First-principles data

crystal  symmetry  case  method  remark  result
(101) face of alpha-cristobalite SiO2 with 2.4 O-bound trimethylsilyl groups and 2.4 OH groups per square nanometre  -  C atom (in C5H2F6O2; bonded to O and 2 C, and to C of the surface) of reacted hexafluoroacetylacetone (enol) (turned into C6H5F6O2 (with CH3 from the slab, on Si)), at a coverage of 0.61/nm²  r²SCAN ΔSCF on r²SCAN+rVV10 geometries  not checked against measurements; one of several forms of this termination; other products may be lower  core-level C 1s binding-energy shift (relative to C bonded to O and 2 C in gaseous Hhfac, 1.31, 1.36 and 1.52 Å from its heavy neighbours) -1.93 eV; initial-state part of the C 1s shift (relative to C bonded to O and 2 C in gaseous Hhfac, 1.31, 1.36 and 1.52 Å from its heavy neighbours) -1.21 eV; final-state (screening) part of the C 1s shift (relative to C bonded to O and 2 C in gaseous Hhfac, 1.31, 1.36 and 1.52 Å from its heavy neighbours) -0.72 eV
vacuum-separated ZrO2 (001) slab containing 6 cation planes and constructed from the non-centrosymmetric orthorhombic structure (space group Pca2_1)  -  polar axis c, with 2 × (OH⁻ added on the positive face and H⁺ added on the negative face) per 27 Å² cell, faces named by its polarization as cut  one-shot HSE06 on r²SCAN+rVV10 orbitals and geometries  not checked against measurements; the film left that phase as it relaxed, and what it became depends on the search; sensitive to the arrangement of H; the k-mesh can miss a band edge  ionisation energy (polarization's positive face) 7.92 eV; ionisation energy (polarization's negative face) 7.92 eV; electron affinity (polarization's positive face) 2.46 eV; electron affinity (polarization's negative face) 2.46 eV; computed band gap (counting any surface states) 5.46 eV
vacancy-compensated Sr-doped HfO2 in the antipolar Pbca structure, 9.38% Sr on cation sites, 4.69% V_O on O sites  -  relaxed lattice parameters and positions (zero stress), one Hf29Sr3O61 SQS, no configurational averaging  HSE06 on r²SCAN+rVV10 geometries  not checked against measurements; the polar phase is strongly distorted  energy relative to the polar Pca21 phase -53.1 meV per formula unit
amorphous 1:3:6 indium-gallium-zinc oxide  -  Zn atom (neighbours O at 1.91, 1.94 and 1.95 Å; nearest metal Ga at 3.03 Å; 2.52 Å from the defect) at an O vacancy holding one H (charge 0; as H on metal; the missing O was bonded to 1 In and 2 Zn; nearest metals Zn at 1.8 Å, In at 2.2 Å, Zn at 2.5 Å, Zn at 2.8 Å and Zn at 3.0 Å)  r2SCAN meta-GGA  not checked against measurements; a learned potential made the glass; it may ionize in a larger cell; the isotropic part lacks core polarization; this form is never the stable one in HSE06  isotropic ⁶⁷Zn hyperfine coupling 124 MHz; principal ⁶⁷Zn hyperfine value (smallest in size) 117 MHz; principal ⁶⁷Zn hyperfine value (middle in size) 119 MHz; principal ⁶⁷Zn hyperfine value (largest in size) 135 MHz
α-Al2O3  R-3c  N on O's site, charge +2, spin 1/2, about C1 symmetry, nucleus: O with 1 N at 1.44 Å and 3 Al at 1.86 to 2.15 Å, 1.44 Å from the atom with the most spin  r²SCAN on HSE06 geometries  -  quadrupole coupling eQVzz/h of ¹⁷O -13.3 MHz; net spin on the atom (in its Voronoi cell) 0.061 electrons
lone molybdenum adatom at a close-packed step on Mo(110) whose edge has bismuth in every second site  -  -  RPBE  the adatom is metastable, as it's lower once it enters or rearranges the surface; the added element's arrangement is assumed  energy at the step's foot relative to the terrace -0.235 eV
amorphous Ga2O3 (a-Ga2O3)  -  O atom (bonded to 3 Ga; 2.88 Å from the defect) at interstitial H (charge -1; as a hydroxyl; nearest metals Ga at 2.4 Å, Ga at 2.4 Å, Ga at 2.5 Å, Ga at 2.8 Å and Ga at 3.2 Å)  r2SCAN meta-GGA  such values missed their lab check; a learned potential made the glass; metals trap two of the electrons, and in HSE06 such forms are almost never as stable as charge +1; includes a lasting rearrangement of the glass  quadrupole coupling C_Q of ¹⁷O 6.58 MHz; field-gradient asymmetry η 0.30
reaction Ru(acac)2(CO)2* + H* → Ru(acac)(CO)2* + Hacac* on Ru(0001) precovered with 5.0 H per nm²  -  1.59 nm² cell, Hacac: acetylacetone (enol), acac: acetylacetonate  r²SCAN+rVV10//rev-vdW-DF2  the same calculation in rev-vdW-DF2 missed its lab check on clean surfaces' barriers; the search may have missed a lower arrangement of the layer; only an estimate, as no saddle converged; the clean surface's cell may differ in width; the clean surface's value is doubtful  energy of the transition state less that on the clean surface, both relative to the gas 0.60 eV